Simulation summary

Formula & System & Method & Remark & Result \\
\hline
bilayer of GaSe-type Ga2SeTe (Se-Ga-Ga-Te from the bottom) on GaSe-type Ga2SeTe (Te-Ga-Ga-Se from the bottom) midway between AbbA BaaB and AbbA CbbC stacking & sites labeled bottom to top, uppercase for anions and lowercase for cations & HSE06-D3(BJ) on r2SCAN+rVV10 geometries & not checked against measurements; sensitive to the layer spacing, which this method didn't relax & ΔE relative to AbbA BaaB stacking 19.07 meV per unit cell \\
h-BN & Al$_\text{B}$–O$_\text{N}$, at the measured lattice, charge +1, atom: N with 2 B at 1.40 to 1.42 Å and 1 Al at 1.74 Å, 1.7 Å from the defect & PBEsol ΔSCF on r2SCAN geometries & such values missed their lab check & N 1s core-level shift (CLS) referenced to the ideal bulk crystal -0.25 eV \\
(1-102) surface of α-Al$_2$O$_3$ with 6.6 HBr per nm² adsorbed on the clean surface & surface unit cell of 1.22 nm² & r2SCAN+rVV10 & a rebuilt layer, which a real surface needn't reach; from a provisional projection & ICOHP(H-O), mean for added H bonded to 1 O -8.66 eV; mean H-O bond order (ICOBI) for added H bonded to 1 O 0.71 \\
Q³ α-cristobalite SiO$_2$(101) surface (4.9 SiOH nm⁻²) & band of the Si-O stretch of OH bonded to Hf and Si (one mode per cell) at the reacting site after the step O-HfI3* + H → O-HfI2* + HI (earlier: HfI4 binds at O-H and loses I as HI), 1.6 nm² supercell & r2SCAN+rVV10 & the product may have lower forms & mean length of the bonds involved in the stretch 1.682 Å; axial component of the bond's Cartesian interatomic force constant 17.7 eV/Å² \\